DFT results

DFT-HSE06 run on MgSc4In3 (Pmma, No. 51) finished: density of states within about 0.4 eV of the Fermi energy = 0.517 states/eV per atom
PBEsol+DMFT run on CsCl-type FeAl, Ru_{Fe} defect, 1 in 16 finished: largest long-lived d-shell local moment in the paramagnetic state = 0.812 Bohr magnetons, largest unscreened (instantaneous) d-shell local moment = 1.833 Bohr magnetons
HISS+SOC run on TiTaZnC (R3m, No. 160), (11-20) facet, 6.1 Å film (remark: doubtful: it includes the strain energy of another functional's geometry) finished: surface energy per unit area = 2.55 J m⁻²
DFT-HSE06 run on Ga2AlSb3 (Cmc2_1, No. 36), (100) facet, 19.4 Å film finished: surface energy per unit area = 0.46 J m⁻²
HSE12s run on RhPdNiAl (F-43m, No. 216) finished: theoretical bandgap = 0.00 eV
PBEsol+D3 run on HgHI (P1, No. 1), two-dimensional (2D) nanosheet, 1 layer finished: electron affinity χ = 4.38 eV
optB86b-vdW run on Ga6P2As3Sb (Pmm2, No. 25), neutral V_{Ga} defect (site 3 of 4), 24-atom cell, from the pure elements (remark: doubtful: it includes the strain energy of another functional's geometry) finished: formation enthalpy = 3.05 eV
DFT (LDA) run on ZrIr6Al5 (Cmmm) finished: density of states within about 0.4 eV of the Fermi energy = 0.275 states/eV per atom
TASK run on MgAcReO6 (P312), (11-20) surface, 7.9 Å film finished: IP = 6.40 eV
DFT-r2SCAN run on Ta5Mo (P-3m1), V substituting for Mo, 1 in 6 finished: density of states within about 0.4 eV of the Fermi energy = 1.125 states/eV per atom
DFT-HSE06 run on weissbergite (TlSbS2) (P-1) finished: theoretical Eg^dir = 2.233 eV [experiment: smallest direct gap = 1.69 eV (300 K, reflectivity)]
DFT-HSE06 run on SrAu4Sb (F-43m) finished: density of states within about 0.4 eV of the Fermi energy = 0.282 states/eV per atom
DFT-r2SCAN run on Rb3PtH5 (P4/mbm, No. 127), Au_{Pt} defect, 1 in 4 finished: substitutional energy = 2.41 eV
PBEsol+D3 run on KInO2 (R-3m, No. 166), Zn_{In} defect, 1 in 7 finished: M_tot per cell = 1 Bohr magnetons, largest atomic spin magnetic moment = 0.128 Bohr magnetons
DFT (LDA) run on TaWMo3S10 (Cm, No. 8), two-dimensional (2D) nanosheet, 1 layer (remark: doubtful: it includes the strain energy of another functional's geometry) finished: E_form = -1.10 eV per atom
DFT-r2SCAN run on YScO3 (R-3), (10-11) surface, 4.5 Å film finished: theoretical bandgap = 3.07 eV [experiment: YScO3 (phase not stated): band gap = 5.8 eV (film, co-sputtered on Ge)]
DFT-PBEsol run on Y2Au4ZnGa3 (C222, No. 21), Pd_{Au} defect (site 2 of 3), 1 in 12 finished: density of states within about 0.4 eV of the Fermi energy = 0.486 states/eV per atom
DFT-r2SCAN run on CoNiSn4 (R-3m, No. 166), (11-20) facet, 4.3 Å film finished: average distance from each atom to its closest neighbor = 2.583 angstrom, separation of the film's two opposite outermost atomic planes = 2.202 angstrom, shortest interatomic distance = 2.555 angstrom
DFT-r2SCAN run on Ca4Pt3Ag (R-3m, No. 166), (10-10) facet, 7.1 Å film finished: density of states within about 0.2 eV of the Fermi energy = 0.290 states/eV per atom
DFT-HSE06 run on ordered Sr0.25Ca0.75Au (P4/mmm, No. 123), neutral Ca_{i} defect, 32-atom cell, from the pure elements (remark: doubtful: it includes the strain energy of another functional's geometry) finished: formation enthalpy = 3.07 eV
SevenNet-l3i5 (machine-learned potential) run on TaCoGe (F-43m, No. 216), Ni_{Co} defect, 1 in 8 finished: substitutional energy = -0.17 eV
DFT-r2SCAN run on In2Al2NP3 (Amm2, No. 38) finished: lattice parameter a = 3.891 angstrom, b = 7.630 angstrom, c lattice constant = 10.78 angstrom, calculated density = 4.055 g/cm3, average distance from each atom to its closest neighbor = 2.220 angstrom, mean bond length at the P site for 4-fold coordination = 2.434 angstrom
DFT-r2SCAN run on Pd2Mn3Ni2 (Fmm2, No. 42) (remark: doubtful: it relaxed to a cell whose proportions differ from the given one's by over 8%) finished: magnetic moment = 2.03 μB/atom
DFT-r2SCAN run on Ge5C3 (I-42m, No. 121) finished: elastic stiffness constant C33 = 247.1 GPa, elastic stiffness constant C44 = 142.1 GPa, Poisson's ratio (Voigt–Reuss–Hill average) = 0.178, hardness (Vickers, empirical estimate) = 17.32 GPa, polycrystalline P-wave velocity = 7.099 km s⁻¹, S-wave velocity of the polycrystalline material = 4.444 km s⁻¹